Sc2PBi [P63/mmc], at 0.5 GPa by HSE06 => DOS near E_F (about ±0.2 eV) 0.267 states/eV per atom
monoclinic Zn7Se4S2Te [Cm, no. 8], +5.4% shear strain between [001] and [010] by HSE12s => computed band gap E_g 1.95 eV
KMg4Sb3 [R-3m] by MACE-MPA-0+D3(BJ) (machine-learned potential) => mean atomic volume 28.9 Å³/atom
In2Al5As6Bi [R3m] by r2SCAN+SOC => DOS near E_F (about ±0.4 eV) 0.102 states/eV per atom